Calculated properties

GaCoMnTa (F-43m, No. 216); r2SCAN shifted to the HSE06 gap; linear absorption coefficient (direct transitions, 589 nm) 17 per μm; theoretical maximum power conversion efficiency of a 0.5 μm thick solar cell from direct absorption 24.4 %
B1 GaN; r2SCAN shifted to the HSE06 gap; linear absorption coefficient (direct transitions, 589 nm) 0.00 per μm; theoretical maximum power conversion efficiency of a 0.5 μm thick solar cell from direct absorption 0.0 %
LiZrIrSn (F-43m); r2SCAN shifted to the HSE06 gap; linear absorption coefficient (direct transitions, 589 nm) 0.00 per μm; theoretical maximum power conversion efficiency of a 0.5 μm thick solar cell from direct absorption 8.1 %
PtLaSb (F-43m, No. 216); r2SCAN+rVV10 shifted to the HSE06 gap; linear absorption coefficient (direct transitions, 589 nm) 35 per μm; theoretical maximum power conversion efficiency of a 0.5 μm thick solar cell from direct absorption 26.9 %
Ga27As26N (F-43m, No. 216); r2SCAN shifted to the HSE06 gap; linear absorption coefficient (direct transitions, 589 nm) 6.1 per μm; theoretical maximum power conversion efficiency of a 0.5 μm thick solar cell from direct absorption 15.0 %
NbTiF6 (I4/mmm, No. 139); r2SCAN+U shifted to the HSE06 gap; linear absorption coefficient (direct transitions, 589 nm) 0.00 per μm; theoretical maximum power conversion efficiency of a 0.5 μm thick solar cell from direct absorption 18.6 %
In5S4 (Pa-3, No. 205); r2SCAN+rVV10 shifted to the HSE06 gap; linear absorption coefficient (direct transitions, 589 nm) 3.9 per μm; theoretical maximum power conversion efficiency of a 0.5 μm thick solar cell from direct absorption 17.1 %
antiperovskite Ca3SbN; r2SCAN shifted to the HSE06 gap; linear absorption coefficient (direct transitions, 589 nm) 5.2 per μm; theoretical maximum power conversion efficiency of a 0.5 μm thick solar cell from direct absorption 31.7 %
UKCs2Br6 (Fm-3m, No. 225); r2SCAN+U shifted to the HSE06 gap; linear absorption coefficient (direct transitions, 589 nm) 0.00 per μm; theoretical maximum power conversion efficiency of a 0.5 μm thick solar cell from direct absorption 4.4 %
ZrIrBi (F-43m); r2SCAN shifted to the HSE06 gap; linear absorption coefficient (direct transitions, 589 nm) 11 per μm; theoretical maximum power conversion efficiency of a 0.5 μm thick solar cell from direct absorption 28.1 %
K2PaOsO6 (Fm-3m); r2SCAN shifted to the HSE06 gap; linear absorption coefficient (direct transitions, 589 nm) 0.00 per μm; theoretical maximum power conversion efficiency of a 0.5 μm thick solar cell from direct absorption 5.7 %
RhYTe (F-43m, No. 216); r2SCAN shifted to the HSE06 gap; linear absorption coefficient (direct transitions, 589 nm) 22 per μm; theoretical maximum power conversion efficiency of a 0.5 μm thick solar cell from direct absorption 27.6 %